{"compound": "trigonal ordered Sn0.125Si0.875", "space_group": "P3m1, no. 156", "system": "at the lattice parameters of GeSi7", "method": "GFN1-xTB (tight binding)", "density of states N(E) averaged over approximately EF ± 0.2 eV [states/eV per atom]": 0.096}